Simulation summary

crystal, symmetry, method, result
ScCo2Si2, I4/mmm, r2SCAN, bulk modulus B0 172 GPa
Cl3InNaRb, P21/m, r²SCAN+rVV10, centre of gravity of the occupied Cl 3p states with respect to the top of the valence band -2.33 eV
Au2Mg3Sr2, C2/m, r2SCAN, DOS at the Fermi level 0.46 per eV per atom
PbHgMn2Cl8, P2/m, r²SCAN+U+rVV10, electron mass 11° off the [10−1] direction 0.75 mₑ; electron mass 8° off the [101] direction 1.2 mₑ; electron effective mass along [010] 1.9 mₑ
CoGeAs, P21/c, r2SCAN, ⟨V_Bader⟩(Co) 11.6 Å3; ⟨V_Bader⟩(Ge) 15.6 Å3; ⟨V_Bader⟩(As) 18.0 Å3
BaNi2F8, C2, r²SCAN+U, principal EFG component Vzz at the Ba site 6.84 ×10²¹ V/m²; Ba-site field-gradient asymmetry parameter 0.15; absolute value of the nuclear quadrupole coupling constant of barium 39.1 MHz; highest NQR transition frequency for Ba 19.6 MHz; principal EFG component Vzz at the Ni site -6.33 ×10²¹ V/m²; Ni-site field-gradient asymmetry parameter 0.28
CCl4, P21/c, r²SCAN+rVV10, hole effective mass mh* at 3° from the (001) normal 3.3 mₑ; hole eff. mass (3° from a) 4.4 mₑ; effective mass of holes in the b direction 6.7 mₑ
YZn5Zr4, P4/mmm, r2SCAN, principal EFG component Vzz at the Y site -5.33 ×10²¹ V/m²; Y-site field-gradient asymmetry parameter 0.00